First-principles data

With r2SCAN+rVV10, we obtain for the band of the bend of OH bonded to Al and Si (one mode per cell) at the reacting site before the step Al-O-H* + Hf(NMe2)4 → Al-O-Hf(NMe2)3* + HNMe2 (earlier: AlMe3 monomer binds at O-H and loses Me as CH4, then H2O replaces the grafted group's Me with OH, releasing CH4 (twice)) on low-cristobalite SiO2(101) (single-silanol coverage: 4.9 nm⁻²) (1.6 nm² cell) a band composition (share of the assigned motion) of 67 %.
With r2SCAN+rVV10, we obtain for the band of the rock of CH3 bonded to Si (mixed with the rock of CH3 bonded to Mo and Si; the higher in wavenumber of 2 such; one mode per cell) at the reacting site before the step F* + SiMe3* → SiMe3F (earlier: SiMe3F dissociates at its bond to F) on uncovered (110) face of molybdenum (1.1 nm² cell) a band composition (share of the assigned motion) of 60 %.
Calculations on the band of the bend of SiH bonded to C and two Si (mixed with the C-Si stretch of SiH3 bonded to C; skeletal bend at C bonded to four Si; the higher in wavenumber of 2 such; one mode per cell) at the reacting site after the step SiH4(g) → SiH3* + H* (at the two atoms of one dimer (bare Si and bare C)) on adsorbate-free Si(001)-(2x1) (2.4 nm² cell) with r2SCAN+rVV10 (remark: the structure has an imaginary mode, so may not be a minimum; the product may have lower forms) yield a band composition (share of the assigned motion) of 31 %.